Calculated properties

We ran vdW-DF-C09 on Mo4Pd5Pt3 (C2) (remark: doubtful: it includes the strain energy of another functional's geometry) and found that its enthalpy of mixing ΔH_mix from the Immm end members MoPt2 and MoPd2 is -17.92 meV/atom.